With r²SCAN+rVV10, we obtain for tin-doped ZrO2 in the polar Pca2_1 phase, Sn on 6.25% of cation sites (zero stress, single Zr30Sn2O64 SQS, homogeneous polarization switching via the tetragonal phase) (remark: this method missed its lab check; real films switch at far lower fields) an intrinsic coercive field from the path's steepest slope (forward) of 10.2 MV/cm and an intrinsic coercive field from the path's steepest slope (backward) of 10.6 MV/cm. With LDA, we obtain for polar orthorhombic (Pca21) ZrO2 with Gd on 6.25% of the cation sites and compensating vacancies on 1.56% of the O sites ((001) film at +2% biaxial strain, one quasi-random Zr30Gd2O63 cell, uniform polarization reversal with oxygen crossing the cation planes, through Pbcm) (remark: the same calculation in r2SCAN+rVV10 missed its lab check; real films switch at far lower fields) an intrinsic coercive field from the path's steepest slope (forward) of 15.4 MV/cm and an intrinsic coercive field from the path's steepest slope (backward) of 13.9 MV/cm.